DFT results

Q: What does MEAM (force field) give for MnFe$_2$ (P$\bar{3}$m1) ((0001) in-plane biaxial strain of -3%, no out-of-plane cell relaxation)?
A: The strain-induced change in total energy is 27.05 meV/atom and the half-trace of the in-plane stress tensor (compression negative) is -13.04 GPa.

Q: What does r2SCAN give for ScAlN2 (Cm) (-1.5% biaxial strain in the (010) plane, other dimensions held)?
A: The mean distance to the closest neighbouring atom is 1.916 Å, the minimum first-shell distance around Al is 1.836 Å and the longest Al–X distance (X = first-shell neighbor) is 1.941 Å.

Q: What does Stillinger-Weber (force field) give for Cd$_3$ZnTe$_4$ (P$\bar{4}$3m)?
A: The longitudinal sound velocity v$_l$ (polycrystalline) is 3.534 km s⁻¹, the shear sound speed (polycrystalline) is 1.875 km s⁻¹ and the θ$_D$^el is 195.5 K.

Task: estimate the TPSS result for Sc$_2$In$_2$GaN$_5$ (R3m) (ε$_{biax}$ = -0.75% in the (0001) plane).
Answer: harmonic average of the effective mass of holes over crystal directions 0.448 mₑ

Q: What does r2SCAN give for zinc-blende AlP (uniaxial strain ∥ [110]: +1.2%) (remark: doubtful: the result may have an error that comes from the set-up or the analysis)?
A: The effective mass of electrons is 0.34 mₑ.

Task: estimate the LAK result for Y$_2$GeSnO$_7$ (Cm) (ε$_{biax}$ = -2.25% in the (010) plane).
Answer: calculated electronic band gap 4.09 eV

Task: estimate the HSE06 result for a 2D sheet of LiAlCl$_4$.
Answer: electron affinity 2.60 eV

Task: estimate the GLLB-SC result for SnGe$_3$Se$_3$Te (Pm) (remark: doubtful).
Answer: effective mass of electrons 0.42 mₑ

Task: estimate the LDA result for TaMoSe$_4$ (P$\bar{6}$m2) (ε$_{biax}$ = -1.2% in the (0001) plane).
Answer: near-Fermi-level density of states (DOS, window half-width ≈ 0.2 eV) 0.442 states/eV per atom, strain-induced change in total energy 4.382 meV/atom and half-trace of the in-plane stress tensor (compression negative) -2.895 GPa

Q: What does PBEsol give for MnSnTa$_2$O$_8$ (C2/m)?
A: The highest spin moment of any atom is 4.321 μ_B.

Task: estimate the PBE result for PbB$_2$GeO$_6$ (R$\bar{3}$) (ε$_{biax}$ = -0.5% in the (0001) plane).
Answer: strain perpendicular to the (0001) plane 0.627 %

Task: estimate the PBEsol result for HfTi$_3$Si$_4$ (Pm) (ε$_{biax}$ = -1% in the (001) plane).
Answer: lattice constant a 4.984 Å, unit-cell parameter b 3.617 Å, cell length c 6.621 Å, density 6.043 g cm⁻³, mean distance to the closest neighbouring atom 2.477 Å and minimum first-shell distance around Ti 2.534 Å